{"compound": "a free-standing (111) film of 2 cation layers cut from cubic (fluorite, Fm-3m) CeO2", "system": "bare", "method": "one-shot HSE06 on r²SCAN+rVV10 orbitals and geometries", "remark": "not checked against measurements; one-shot gaps come out too wide in this compound; the k-mesh can miss a band edge", "E_vac − E_CBM(bulk) averaged over both faces [eV]": 2.76}